Simulation summary

[GGA-PBEsol] AlSc2Hf (P4/mmm): B0 = 83 GPa
[GGA-PBEsol] Sc2MnOs2Sn (P-3m1): B0 = 161 GPa
[HISS] cubic yttrium scandium oxide (Y3ScO) (Pm-3m): B0 = 69 GPa
[GGA-PBEsol] Mn2Ni3Cu (P4/mmm): B0 = 187 GPa
[GGA-PBEsol] rhombohedral Ta2Mo3Ni intermetallic (R-3m): B0 = 245 GPa
[MACE-MPA-0 (machine-learned potential)] ZnTl2SnP4 (I-42m): B0 = 63 GPa
[PET-OMat-S (machine-learned potential)] Al7NAs6 (R3): B0 = 77 GPa
[HISS] hexagonal manganese nitride (Mn2N) (P6_3/mmc): B0 = 280 GPa